V_O near the SiO2/Si(110) interface (0.2 Å from interface 1 in a-SiO2, coordinated by 2 Si) was studied in HSE06 (remark: one site in one model; one charge is only metastable; this method missed its lab check), where its transition level above valence band of Si (+1/0) equals -1.62 eV, its transition level below conduction band of Si (+1/0) equals 2.75 eV, its transition level above valence band of amorphous SiO2 (+1/0) equals 1.91 eV and its transition level below conduction band of amorphous SiO2 (+1/0) equals 5.56 eV.